Computed values

HfO2(-111) (monoclinic, clean surface), one impact of a neutral 50 eV Kr atom, incidence along the surface normal, impact parameter 0.80 Å with respect to O at 1.2 Å depth and 1.59 Å with respect to Hf at 1.2 Å depth, surface temperature 0 K, depth counted downward from the top host atom; r2SCAN molecular dynamics (remark: one trajectory, not a mean); shortest projectile–atom distance in the 1.2 fs snapshot 3.80 angstrom; shortest projectile–atom distance in the 7.3 fs snapshot 3.30 angstrom; shortest projectile–atom distance in the 13.3 fs snapshot 2.87 angstrom; shortest projectile–atom distance in the 19.4 fs snapshot 2.39 angstrom; shortest projectile–atom distance in the 25.7 fs snapshot 1.89 angstrom; shortest projectile–atom distance in the 33 fs snapshot 1.78 angstrom